First-principles data

At the PBEsol level, Ir4ZnB3 in Pmmm shows a density ρ of 15.32 g/cc and a density of states at the Fermi level of 0.31 per eV per atom.

According to r2SCAN, MgPt$_2$Y in #225 has a density ρ of 11.17 g/cc, a decomposition energy ΔE$_d$ (compound minus competing phases) of 73 meV atom⁻¹, a cohesive energy E$_c$ of 5.36 eV atom⁻¹ and a density of states at the Fermi level of 0.46 per eV per atom.